crystal, symmetry, method, result
Zr5TiN6, P63/mcm, DFT (r2SCAN), volume 11.7 Å3/atom
CdSiAsP, Cc, DFT (r2SCAN), magnetic moment 0.00 μB/atom
FeUO4, Pbcn, DFT (r2SCAN), largest site-resolved magnetic moment 3.89 μB; magnetisation μ0M 0.00 T; energy advantage of parallel spin alignment over the best alternative arrangement -3 meV per magnetic atom
Al3O3N, R-3m, DFT (r2SCAN), volume 9.1 Å3/atom